{"formula": "TaSi3C4", "sg": "P3m1, No. 156", "case": "Nb_Ta defect, substituted fraction x = 1/4", "xc": "RPBE", "remark": "doubtful: it includes the strain energy of another functional's geometry", "substitution energy E_sub [eV]": 0.3}
{"formula": "BaFe2P2", "sg": "I4/mmm", "case": "(100) surface, 7.6 Å film", "xc": "PBEsol", "remark": "doubtful", "calculated energy gap [eV]": 0.0}
{"formula": "AlNbTiC", "sg": "P-3m1, No. 164", "xc": "rSCAN", "DOS near EF (about ±0.4 eV) [states/eV per atom]": 0.327}
{"formula": "PtHfSi(010) surface", "sg": "Pnma, No. 62", "case": "7.8-Å-thick slab", "xc": "PBE", "E_vac − EF [eV]": 4.5}
{"formula": "AuScGe(110) surface", "sg": "F-43m, No. 216", "case": "6.7-Å-thick slab", "xc": "optB88-vdW", "E_vac − EF [eV]": 4.3}
{"formula": "GaInScN3", "sg": "P21/m, No. 11", "xc": "PET-OMAD-S (machine-learned potential)", "atomic volume [Å³/atom]": 11}
{"formula": "ordered AlP0.6As0.4", "sg": "Imm2, No. 44", "xc": "MACE-MPA-0 (machine-learned potential)", "atomic volume [Å³/atom]": 22}
{"formula": "wurtzite AlAs", "sg": "P63mc", "case": "Si substituting for Al, 6.25% Si", "measured": "undoped AlAs (zinc blende, F-43m): band gap 2.2 eV (300 K)", "xc": "LDA", "calculated width of the largest electronic gap close to EF [eV]": 1.194, "calculated HOMO-LUMO gap [eV]": 0.000}
{"formula": "ordered Ge0.75Si0.25", "sg": "P63mc, No. 186", "xc": "HSE06@PBE", "calculated Eg (direct) [eV]": 0.622}
{"formula": "ZrCu2MgC2", "sg": "P4/mmm, No. 123", "case": "N_C defect, dopant: N, 12.5%", "xc": "PBE", "lattice parameter a [Å]": 4.611, "unit cell dimension c [Å]": 3.787, "avg. dopant–NN distance (2 neighbors) [Å]": 1.908, "volume change per atom [%]": -0.774}
{"formula": "B3P2Sb", "sg": "P3m1, No. 156", "xc": "PBE+D3(BJ)", "calculated width of the largest electronic gap close to EF [eV]": 0.332, "calculated HOMO-LUMO gap [eV]": 0.332}
{"formula": "VSe2", "sg": "P-3m1", "case": "sheet, 2 layers", "xc": "PBE+D3(BJ)", "remark": "not the ground state", "nearest-neighbor distance averaged over all atoms [Å]": 2.473, "vertical height h between the lowest and highest atoms [Å]": 9.180, "mean spacing of neighbouring layers [Å]": 6.002}
{"formula": "TaSiC2(11-20) surface", "sg": "R3m, No. 160", "case": "9.6-Å-thick slab", "xc": "PBE", "DOS near EF (about ±0.2 eV) [states/eV per atom]": 0.249}
{"formula": "alpha-Sn", "sg": "Fd-3m", "case": "(110) surface, 4.6 Å film, hydrogen-capped", "xc": "PBE", "remark": "doubtful: it includes the strain energy of another functional's geometry", "excess energy per unit surface area vs. the bulk and free H2 molecules [J/m2]": 0.471}
{"formula": "Mn2Al5", "sg": "P4/mbm", "case": "(100) surface, 13.2 Å film", "xc": "PBE", "E_vac − EF [eV]": 4.1}
{"formula": "HfCo2Si2(100) surface", "sg": "I4/mmm, No. 139", "case": "3.7-Å-thick slab", "xc": "PBE", "nearest-neighbor distance averaged over all atoms [Å]": 2.326, "film thickness (nucleus to nucleus) [Å]": 2.520, "minimum nearest-neighbour distance [Å]": 2.229}